Simulation summary

crystal & space group & method & ħω_p [eV] & r.m.s. band velocity at the Fermi level [×10⁶ m/s] & N_↑(E_F) + N_↓(E_F) [per eV per atom] & λ_e-ph & electron-phonon coupling parameter for transport & phonon energy at which the cumulative transport electron-phonon coupling reaches half its total [meV] \\
\hline
IrB & Cmcm & r²SCAN & 3.7 & 0.75 & 0.11 & 0.14 & 0.15 & 13 \\